| crystal | symmetry | case | method | remark | result |
|---|---|---|---|---|---|
| Mg4Ta2Pd3Pt3 | #51 | 2/2 superlattice | r²SCAN+SOC | doubtful: it includes the strain energy of another functional's geometry | energy of formation -0.7 eV/atom |
| HfZrFe7 | #8 | 1/1 superlattice | r²SCAN | doubtful: it includes the strain energy of another functional's geometry | energy of formation -0.1 eV/atom |
| TaTiSi2 | #26 | 2/2 superlattice | PBEsol+DMFT | - | largest lasting moment of a d shell in the paramagnet 0.097 μB; largest instantaneous moment of a d shell 1.629 μB; mass enhancement of the quasiparticles 1.079 |
| Ni3GaTe2 | - | 2D form, two monolayers in the same orientation, tellurium above tellurium | HSE06+D3(BJ) | - | density of states within about 0.2 eV of the Fermi level 0.404 states/eV per atom |
| MnPd4Cu3 | #123 | - | PBEsol+SOC | - | density of states within about 0.4 eV of the Fermi level 0.510 states/eV per atom; largest spin moment on one atom 3.818 μB; largest orbital moment on one atom, in size 0.016 μB |
| Rb2CuAuC4 | #123 | 2/2 superlattice | r²SCAN | - | volume 26 Å³/atom |
| PbSnSSe | #8 | - | rev-vdW-DF2 | - | energy of formation -0.5 eV/atom |
| Ca2SiGeO6 | #225 | 1/1 superlattice | SCAN | doubtful | hole mass (harmonic mean over directions) 0.907 m_e |